DFT results

formula	space group	theory	result	lab value
Sc2Ir3PtSi4	P-4m2	DFT-r2SCAN	volume-normalised absorption cross-section of a small spherical particle in water over 400–700 nm 17 μm²/μm³; volume-normalised absorption cross-section of a small spherical particle in water over 700–1350 nm 5.5 μm²/μm³	-
Mg$_2$CoBr$_6$	P$\bar{3}$1m, #162	r²SCAN+U+rVV10	m* of holes parallel to the (001) plane 6.4 mₑ; hole mass parallel to the c-axis 13 mₑ	-
PuAsOSe$_2$	Pccm, #49	DFT-r2SCAN	average volume of plutonium atoms by Bader partitioning 18.4 Å^3; average volume of arsenic atoms by Bader partitioning 20.5 Å^3; average volume of oxygen atoms by Bader partitioning 11.4 Å^3; average volume of selenium atoms by Bader partitioning 28.2 Å^3	-
CrV$_3$Sb$_2$(PO$_4$)$_6$	P1, #1	r²SCAN+U	E$_{VBM}$ − E$_{VBM}$(opposite spin) 0.09 eV; width of the fully spin-polarized energy window above the CBM 0.20 eV	-
CuNiAlF$_6$	P$\bar{3}$1c, #163	r²SCAN+U	Cu 3d PDOS per atom integrated over occupied states 9.9; occupied Cu 3d band centre relative to the VBM -0.34 eV; Ni 3d PDOS per atom integrated over occupied states 8.2; occupied Ni 3d band centre relative to the VBM -5.68 eV; Al 3p PDOS per atom integrated over occupied states 0.5; occupied Al 3p band centre relative to the VBM -8.68 eV	-
Zr$_3$PdPt$_2$ZnGa$_2$	Amm2, #38	DFT-r2SCAN	density of electronic states at ε$_F$ 0.32 per eV per atom	-
Sr6Ga2RuO12	C2/m	DFT-r2SCAN	magnetization M 0.00 Bohr magnetons per atom	-
RTP (RbTiO(PO$_4$))	-	DFT-r2SCAN	ΔE$_{hull}$ 0.0 meV per atom; cohesive energy per atom 5.72 eV per atom; mass density 3.63 g cm⁻³	density 3.6 g/cm³ (orthorhombic, single crystal)